According to PBEsol, a 2-atom Ru cluster on β-Si3N4(0001) with 6.0 Si-H and 6.0 NH per nm² (lowest form found, including any reaction with the surface) (remark: the same calculation in r2SCAN+rVV10 missed its lab check; it reacts with the surface, and a lower structure may well be missing) has a binding energy per atom against isolated adatoms (positive if bound) of 1.47 eV, an energy per atom relative to the bulk metal of 3.09 eV and a binding energy per atom against free atoms (positive if bound) of 4.67 eV.
According to HSE06, a Fe-for-In substitution in In3AlAs4 [P-43m, cubic] (an ordered alloy) (remark: this method missed its lab check on levels) has an emission width at 300 K (electron capture at charge 0) of 0.20 eV.
According to HSE06 on r2SCAN geometries, a Ga atom (neighbours O at 1.84, 1.85 and 1.89 Å; nearest metal Zn at 2.93 Å; 1.84 Å from the defect) with the most spin in its sphere at an O vacancy (charge +1; the missing O was bonded to 1 Ga and 2 Zn; nearest metals Ga at 1.8 Å, Zn at 2.0 Å, Zn at 2.7 Å, Zn at 2.8 Å and Zn at 2.8 Å) in non-crystalline Ga-Zn oxide of metal composition Ga:Zn = 1:5 (remark: not checked against measurements; a learned potential made the glass; this method's Ga and In couplings were 30 to 70% too small in two measured radicals; the isotropic part lacks core polarization; this form is never the stable one in HSE06) has an isotropic ⁶⁹Ga hyperfine coupling of 1903 MHz, a principal ⁶⁹Ga hyperfine value (smallest in size) of 1832 MHz, a principal ⁶⁹Ga hyperfine value (middle in size) of 1834 MHz and a principal ⁶⁹Ga hyperfine value (largest in size) of 2041 MHz.
At the r2SCAN ΔSCF on r2SCAN+rVV10 geometries level, an N atom (bonded to H and 2 C, and to Si of the surface) of intact adsorbed HNEt2 on clean (010) face of orthorhombic NiSi (Pnma, shortest axis b) (coverage 0.89 per nm²) (remark: not checked against measurements; the thin slab distorts; the surface is metastable, as it has a lower form) shows a core-level N 1s binding-energy shift (relative to N bonded to H and 2 C in gaseous HNEt2, after adding the adsorbate-free surface's work function) of 0.98 eV, an initial-state part of the N 1s shift (relative to N bonded to H and 2 C in gaseous HNEt2, after adding the adsorbate-free surface's work function) of 3.79 eV and a final-state (screening) part of the N 1s shift (relative to N bonded to H and 2 C in gaseous HNEt2, after adding the adsorbate-free surface's work function) of -2.81 eV.
At the PBEsol ΔSCF on r2SCAN+rVV10 geometries level, an N atom (in a molecule with no bond to the surface; bonded to 2 C and Si) of intact adsorbed SiH2(NEt2)2 on amorphous SiO2 surface with OH at an areal density of 4.1 nm⁻² (coverage 0.69 per nm²) (remark: its lab check passed, but had no case like this; one small patch, and a learned potential made the glass; the surface is metastable, as it has a lower form) shows a core-level N 1s binding energy (from the vacuum level of the adsorbate-free surface, calibrated to one measured line) of 403.61 eV.
According to LAK on r2SCAN geometries, the 108 O atoms in In2O3 with an amorphous structure (defect-free, quenched sample 2) (remark: such values missed their lab check; a learned potential made the glass) has a mean size of the quadrupole coupling C_Q of ¹⁷O (over all) of 3.07 MHz, a mean size of the quadrupole coupling C_Q of ¹⁷O (over the 45 bonded to 3 metals) of 4.38 MHz and a mean size of the quadrupole coupling C_Q of ¹⁷O (over the 62 bonded to 4 metals) of 2.14 MHz.
At the r2SCAN+rVV10 level, the reaction Si3H8(g) → SiH(SiH3)2* + H* (dissociative adsorption) at the two atoms of one dimer (bare Si and bare Si) on 2×1-reconstructed Si(001), otherwise H-terminated (2.36 nm² cell) shows a Si-Si distance at the transition state (a bond that the reaction forms) of 2.89 Å, a H-Si distance at the transition state (a bond that the reaction forms) of 1.61 Å, a Si-H distance at the transition state (a bond that the reaction breaks) of 1.72 Å and a lower bound on the transition state's imaginary frequency of 107 cm-1.
According to r2SCAN+rVV10//rev-vdW-DF2, CH3C(O)CHCHCHCH adsorbed on Ru(0001) (remark: the same calculation in rev-vdW-DF2 missed its lab check) has a formation energy (against CH4(g), H2O(g) and H2(g)) of 4.66 eV.
At the RPBE on r2SCAN geometries level, the I2 basal stacking fault on (0001) in an hcp Ru0.833Ir0.167 random solid solution (without segregation) (remark: the same calculation in r2SCAN missed its lab check) shows a fault energy of 510 mJ/m².
At the r2SCAN level, H_O in a-InZnO (In:Zn = 1:5) (mean over sites) (remark: a learned potential made the glass; not checked against measurements) shows a reaction energy per H of filling the vacancy from H2 gas (negative if favourable) (charge 0 when empty and +1 when filled, Fermi level at the conduction band minimum) of -0.91 eV and a reaction energy per H of filling the vacancy from H2 gas (negative if favourable) (charge +2 when empty and +1 when filled, Fermi level at the conduction band minimum) of -0.27 eV.
According to B3LYP-D4/C-PCM, the 2nd TS of Ti-O scission in TiO2 wet etching (etchant HCl, water solvent, cluster model Ti(OH)3-OTi(OH)3) (3 further explicit waters, etchant at 1 mol/L, its parts already together, a path on which the metal first binds the new group; at this point: H transfer) has a Ti-O distance (bond to the leaving group) of 2.022 Å and a magnitude of the imaginary frequency of 799 cm-1.
According to LDA, Zn and Sn co-doped wurtzite GaN (12.5% and 12.5% of cation sites, respectively) (stress-free, one quasi-random Ga36Zn6Sn6N48 cell, single domain) (remark: the same calculation in r2SCAN+rVV10 missed its lab check) has a piezoelectric constant d33 of 3.8 pm/V, a piezoelectric constant d31 of -1.9 pm/V, a piezoelectric constant d15 of -4.2 pm/V and a piezoelectric constant d33,f of a clamped film (along c) of 2.68 pm/V.